LDA predicts that Mg8S4Se3Te (space group P3m1) (+2.25% biaxial strain in the (0001) plane) has a hole eff. mass (directional harmonic avg.) of 0.466 m0.